{"compound": "wurtzite AlN", "space_group": "P63mc", "system": "Ti on Al's site next to interstitial H, charge +1, spin 1/2, about Cs symmetry", "method": "HSE06 hybrid DFT", "remark": "this charge is never the stable one", "N↑ − N↓ summed over all Al atoms [electrons]": 0.04, "N↑ − N↓ summed over all H atoms [electrons]": 0.01, "N↑ − N↓ summed over all N atoms [electrons]": 0.07, "N↑ − N↓ summed over all Ti atoms [electrons]": 0.88}